First-principles data

interstitial H near the SiO2/Si0.75Ge0.25(110) interface, with Si0.75Ge0.25 strained to match Si, 2.2 Å deep in Si0.75Ge0.25 from interface 1, bonded to 2 Si in the +1 charge state and to 1 Si in the -1 state
functional: r2SCAN meta-GGA
remark: one site in one model; the same calculation in HSE06 missed its lab check
+1/0 trap level above the Si0.75Ge0.25 valence band edge: 0.08 eV
0/-1 trap level above the Si0.75Ge0.25 valence band edge: 0.54 eV